crystal	space group	system	theory	remark	result
amorphous In-Ga-Zn oxide (In:Ga:Zn = 2:1:2)	-	Zn atom (bonded to 4 O; 3.79 Å from the defect) at two interstitial H from a split H2 (charge 0; as one H on metal and a hydroxyl; the metals nearest to either H are In at 1.9 Å, Zn at 2.4 Å, Zn at 2.4 Å, Zn at 2.5 Å and Zn at 2.5 Å)	DFT-r2SCAN	not checked against measurements; a learned potential made the glass; with the core hole its sign may differ	initial-state Zn 1s core-level shift (CLS) from the mean Zn binding energy in the defect-free film -0.15 eV; change in the atom's initial-state Zn 1s binding energy on introducing the defect 0.01 eV
amorphous In2O3	-	In atom (bonded to 6 O; 2.68 Å from the defect) at interstitial H (charge +1; as a hydroxyl; nearest metals In at 2.6 Å, In at 2.6 Å, In at 2.6 Å, In at 2.7 Å and In at 2.8 Å)	LAK on r²SCAN geometries	such values missed their lab check, which had only other elements; a learned potential made the glass	¹¹⁵In quadrupolar coupling constant C_Q -253 MHz
CH2CCHC on the (100) surface of rhodium	-	-	rev-vdW-DF2	-	shortest C–Rh bond length between adsorbate and surface 2.00 angstrom; shortest H–Rh bond length between adsorbate and surface 2.02 angstrom; longest C–C bond in the adsorbed species 1.45 angstrom; max. C-H bond length (adsorbate) 1.14 angstrom
FeAl	Pm-3m	in tension along [110], other stresses relaxed	DFT-r2SCAN	a lower, probably false magnetic state was set aside; run without spin, though a magnetic state lies lower at the highest stress; past the first instability in r2SCAN	deformation energy ΔE at 7.5% strain in tension 56.3 meV per atom; deformation energy ΔE at 10% strain in tension 96.1 meV per atom; deformation energy ΔE at 12.5% strain in tension 144.3 meV per atom; deformation energy ΔE at 15% strain in tension 199.4 meV per atom; deformation energy ΔE at 17.5% strain in tension 260.1 meV per atom; deformation energy ΔE at 20% strain in tension 324.8 meV per atom
reaction 5 Ti(N(CH3)2)2Cl2(g) + 19 SiH2Cl2(g) → Ti5Si3(s) + 16 SiHCl3(g) + 10 CH3NCH2(g) + 16 H2(g)	-	-	RPBE//rev-vdW-DF2	this method missed its lab check, putting depositions too far uphill	ZPE-uncorrected reaction energy (electronic energies only) 14.76 eV; Gibbs free energy of reaction at 200 °C and 1 bar partial pressure of each gas 2.72 eV; Gibbs free energy of reaction at 300 °C and 1 bar partial pressure of each gas 0.67 eV; Gibbs free energy of reaction at 400 °C and 1 bar partial pressure of each gas -1.41 eV
OH on Si-terminated NbSi2(10-12) with 13.7 O atoms per nm² preadsorbed	-	slab cell with a surface area of 1.53 nm²	r²SCAN+rVV10//rev-vdW-DF2	the same calculation in rev-vdW-DF2 missed its lab check on clean surfaces; the surface itself rearranges; the layer has a lower arrangement that the search missed; may include a further rebuilding of the surface	formation energy relative to H2O(g) and H2(g) -2.86 eV
V_O with NH added, near the amorphous Al2O3/amorphous SiO2 interface	-	1.2 Å into the a-Al2O3 from interface 1	TASK	one site in one model; one charge is only metastable; the glass itself may hold the carrier; the passivant doesn't stay bonded at the defect; the defect moves or rebonds away from this site; an unsure charge correction; the same calculation in HSE06 missed its lab check	E(+6/+4) − EV, with EV of amorphous Al2O3 -0.61 eV
a free-standing (010) film of 9 cation layers cut from θ (C2/m) Al2O3	-	indexed on a 11.8 × 2.9 × 5.6 Å cell, bare	r²SCAN+rVV10	not checked against measurements	surface stress along the 5.61 Å cell edge (tensile positive) -0.40 N/m; surface stress τ transverse to the 5.61 Å unit-cell edge (τ > 0 tensile) 3.43 N/m
elementary step SiHCl3* → SiHCl2* + Cl* on the Si termination of NiSi2(111) at 15.6 nm⁻² Ni precoverage	-	slab cell with a surface area of 1.15 nm²	rev-vdW-DF2	a reactant or product has no intact minimum	d(Si–Cl) at the transition state for the bond being cleaved 2.34 angstrom; abs(ν_imag) at the TS, rigid slab 50 1/cm; net Bader charge of the adsorbate at the transition state -0.33 e
decomposition of Si3H8* to SiH3SiHSiH3* + H* over Ni/Si-terminated NiSi(111) in the presence of preadsorbed atomic chlorine (6.9 atoms/nm²)	-	slab cell with a surface area of 1.16 nm²	RPBE//rev-vdW-DF2	no saddle was found on the path	maximum energy along the proposed reaction path, relative to the gas-phase reactant 1.95 eV
H loss from SiH3CH3* to give SiH2CH3* and H* on the Si-terminated (111) facet of CoSi2 already carrying 16.1 Si adatoms per nm²	-	slab cell with a surface area of 1.12 nm²	optB88-vdW//rev-vdW-DF2	the same calculation in rev-vdW-DF2 missed its lab check on clean surfaces' barriers; it binds differently on the clean surface	difference in gas-referenced transition-state energy between the covered and clean surfaces (covered − clean) 0.20 eV
Ga_Al centre near the interface of Al2O3-capped GaN(0001)	-	amorphous Al2O3 on GaN(0001) (Ga face), interface no. 1, 4.8 Å from the interface into the Al2O3, site with 4 O nearest neighbours	DFT-HSE06	one site in one model; a metastable level; this method missed its lab check	-1/-2 trap level above the GaN valence band edge 2.96 eV; thermodynamic transition level (-1/-2), energy below the conduction band edge of GaN 0.25 eV; E(-1/-2) − EV, with EV of amorphous Al2O3 3.89 eV; Ec − E(-1/-2), amorphous Al2O3 1.55 eV
beta-Ga2O3	C2/m	Mg on Ga's site next to S on O's site, charge 0, spin 1/2, on the O site with 3 Ga at a mean 1.91 Å and the Ga site with 6 O at a mean 2.00 Å, about C1 symmetry, nucleus: Ga with 3 O at 1.81 to 1.83 Å and 1 S at 2.21 Å, 2.21 Å from the atom with the most spin	r²SCAN on HSE06 geometries	this charge is never the stable one	⁶⁹Ga quadrupole coupling constant 22.3 MHz; spin-up minus spin-down electron count in the atom's Voronoi cell -0.001 electrons
Mn at the Σ3 (110) twist grain boundary in bcc Mo	-	substituting for Mo, 2.37 solute atoms per nm²	r²SCAN + Landauer transport	this method missed its lab check on pure metals' clean boundaries; the functionals differ widely on the added resistance; what a magnetic solute adds depends strongly on the functional; the functionals differ on the solute's moment; may not be converged	segregation-induced change in GB specific resistance 0.136 fΩ m²; ASR (area-specific resistance) 0.896 fΩ m²; average probability of electron reflection 50.9 %; G/A (Landauer) 0.5679 ×10¹⁵ S/m²
vacuum-separated ZrO2 (101) slab containing 8 cation planes and constructed from the non-centrosymmetric orthorhombic structure (space group Pca2_1)	-	c as the polar axis, each termination takes up 1 HCl per cell of area 37 Å², terminations named for their as-cleaved polarity	r²SCAN on r²SCAN+rVV10 geometries	not checked against measurements; the film left that phase as it relaxed, and what it became depends on the search; sensitive to the arrangement of H	vacuum level offset ΔE_vac (positive polar face minus negative polar face) 0.06 eV
zirconium silicate (ZrSiO4)	I41/amd	vanadium-on-Si substitution	r²SCAN with HSE06 band edges	a further charge may be stable; this method missed its lab check	highest thermodynamically stable charge state 1 e